Simulation summary

Formula	System	Theory	Remark	Result
Si-doped GaP (F-43m, 3.9×10²⁰ cm⁻³, 1.56% of Ga sites substituted)	periodic array of neutral dopants, at the undoped r2SCAN lattice, no spin-orbit coupling	LAK on r2SCAN geometries	the same calculation in HSE06 missed its lab check	optical effective mass of the undoped host in the rigid-band approximation at the same electron concentration 0.400 m_e; unscreened ħω_p (undoped host, rigid bands, same electron concentration) 1.15 eV
P-4m2 Si3Ge with 7.5×10²⁰ Zn atoms/cm³ occupying 6.25% of the Ge positions	ordered alloy, periodic array of neutral dopants, at the undoped r2SCAN lattice, no spin-orbit coupling	r2SCAN	the same calculation in HSE06 missed its lab check	m_opt (pristine host, rigid-band model, equal hole density) 0.373 m_e; unscreened free-carrier plasma energy from rigid emptying of the undoped host's valence bands to the same hole concentration 2.36 eV
P-4m2 InAlP2 with 6.8×10²⁰ Cd atoms/cm³ occupying 6.25% of the In positions	ordered alloy, periodic array of neutral dopants, at the undoped r2SCAN lattice, no spin-orbit coupling	TASK on r2SCAN geometries	the same calculation in HSE06 missed its lab check	hole effective mass from the plasma frequency (undoped host in jellium, same p) 0.651 m_e; unscreened plasma energy of the pristine host with as many holes and a uniform compensating background charge 1.20 eV
2H-MoS2 (P63/mmc) with P on 1.56% of the S sites (5.8×10²⁰ cm⁻³)	bulk layered crystal, periodic array of neutral dopants, at the undoped r2SCAN+rVV10 lattice, no spin-orbit coupling	HSE06 on r2SCAN+rVV10 geometries	this method missed its lab check	m_opt (pristine host, rigid-band model, equal hole density) 0.790 m_e; unscreened free-carrier plasma energy from rigid emptying of the undoped host's valence bands to the same hole concentration 1.00 eV
cubic BN (F-43m) with a 6.25% Sn fraction on the B sublattice (5.3×10²¹ cm⁻³)	periodic array of neutral dopants, at the undoped r2SCAN lattice, no spin-orbit coupling	LAK on r2SCAN geometries	the same calculation in HSE06 missed its lab check	optical effective mass of the undoped host in the rigid-band approximation at the same electron concentration 0.487 m_e; unscreened ħω_p (undoped host, rigid bands, same electron concentration) 3.88 eV
P-4m2 phase of Si3Ge in which thallium substitutes for 4.17% of the silicon atoms (1.5×10²¹ dopants per cm³)	ordered alloy, periodic array of neutral dopants, site beside 2 Si and 2 Ge, at the undoped r2SCAN lattice, site symmetry mm2, no spin-orbit coupling	r2SCAN	the same calculation in HSE06 missed its lab check; another form is close in energy, and other methods may prefer it	m_opt (pristine host, rigid-band model, equal hole density) 0.373 m_e; unscreened free-carrier plasma energy from rigid emptying of the undoped host's valence bands to the same hole concentration 2.36 eV
BP (F-43m) with 3.12% of the B atoms replaced by C (1.3×10²¹ cm⁻³)	periodic array of neutral dopants, at the undoped r2SCAN lattice, no spin-orbit coupling	LAK on r2SCAN geometries	the same calculation in HSE06 missed its lab check	optical effective mass of the undoped host in the rigid-band approximation at the same electron concentration 0.416 m_e; unscreened ħω_p (undoped host, rigid bands, same electron concentration) 2.11 eV
AlAs (F-43m) with Si on 6.25% of the As sites (1.4×10²¹ cm⁻³)	periodic array of neutral dopants, at the undoped r2SCAN lattice, no spin-orbit coupling	LAK on r2SCAN geometries	the same calculation in HSE06 missed its lab check	m_opt (pristine host, rigid-band model, equal hole density) 0.593 m_e; unscreened free-carrier plasma energy from rigid emptying of the undoped host's valence bands to the same hole concentration 1.78 eV
InAlP2 (P-4m2) with Zn on 6.25% of the Al sites (6.8×10²⁰ cm⁻³)	ordered alloy, periodic array of neutral dopants, at the undoped r2SCAN lattice, no spin-orbit coupling	r2SCAN	the same calculation in HSE06 missed its lab check	m_opt (pristine host, rigid-band model, equal hole density) 0.661 m_e; unscreened free-carrier plasma energy from rigid emptying of the undoped host's valence bands to the same hole concentration 1.19 eV
P-4m2 InAlP2 with 6.8×10²⁰ Be atoms/cm³ occupying 6.25% of the In positions	ordered alloy, periodic array of neutral dopants, at the undoped r2SCAN lattice, no spin-orbit coupling	TASK on r2SCAN geometries	the same calculation in HSE06 missed its lab check	hole effective mass from the plasma frequency (undoped host in jellium, same p) 0.651 m_e; unscreened plasma energy of the pristine host with as many holes and a uniform compensating background charge 1.20 eV
AlSb (F-43m) with 6.25% of the Al atoms replaced by Zn (1.1×10²¹ cm⁻³)	periodic array of neutral dopants, at the undoped r2SCAN+rVV10 lattice, no spin-orbit coupling	LAK on r2SCAN geometries	the same calculation in HSE06 missed its lab check	m_opt (pristine host, rigid-band model, equal hole density) 0.446 m_e; unscreened free-carrier plasma energy from rigid emptying of the undoped host's valence bands to the same hole concentration 1.82 eV